Calculated properties

r2SCAN+rVV10 with HSE06 band edges run on Ca₂SnO₄(101) covered by AlInP₂(100) [zincblende (110)] finished: VBO (AlInP₂ relative to Ca₂SnO₄) = 2.40 eV, CBO (AlInP₂ relative to Ca₂SnO₄) = 0.109 eV
r²SCAN run on Mo2N [I41/amd] finished: theoretical electronic band gap = 0.00 eV; vs observed: Mo2N (phase not stated): band gap = 0 eV (a metal, no gap)
HSE06 + spin-orbit coupling run on ZnSe/GaSb₀.₃₇₅P₀.₆₂₅ heterojunction (substrate: Ge(110)) finished: VBO (ZnSe relative to GaSb0.375P0.625) = -1.20 eV, theoretical Eg(ZnSe) = 2.32 eV
r2SCAN+rVV10 with HSE06 band edges run on CaO₂(001) covered by PbTe(100) finished: VBO (PbTe relative to CaO₂) = 1.80 eV, CBO (PbTe relative to CaO₂) = -2.93 eV
r2SCAN+rVV10 run on Sb(01-15)/Ni₃Se₂(10-11) junction finished: interfacial work of separation = 0.655 J m-2, minimum interfacial distance = 2.52 Å, contact potential difference = -0.460 eV
r2SCAN+rVV10 with HSE06 band edges run on YOI/BiOBr heterobilayer (remark: this method failed a lab check: barrier for holes) finished: VBO (BiOBr relative to YOI) = -1.10 eV
r²SCAN run on MnTi/amorphous ZrO₂ stack (remark: a learned potential made the glass; this method failed a lab check: effective work function on HfO₂) finished: effective work function = 3.79 eV
r2SCAN+rVV10 with HSE06 band edges run on ScPd₃(110)/ZnAl₂O₄(110) (remark: this method failed a lab check: a barrier's change between two metals on one substrate) finished: Schottky barrier to the conduction band = 2.51 eV, Schottky barrier to the valence band = 3.53 eV
r2SCAN+rVV10 with HSE06 band edges run on TiO₂(100) (P4₂/mnm) covered by SrZrN₂(10-14) finished: VBO (SrZrN₂ relative to TiO₂) = 2.83 eV, CBO (SrZrN₂ relative to TiO₂) = 0.602 eV
r2SCAN+rVV10 run on F-43m InP(111)B on Pnma SrCaGe(001) finished: interfacial work of separation = 1.53 J m-2, minimum interfacial distance = 2.54 Å, interface dipole potential = 1.31 eV
r2SCAN+rVV10 run on Fm-3m Ag(111) on P63/mmc CuAlO2(10-10), fit 3 finished: minimum interfacial distance = 2.46 Å, interface dipole potential = 0.582 eV
r2SCAN+rVV10 run on NbSe₃(001)/Ag₂O(100) junction finished: minimum interfacial distance = 1.90 Å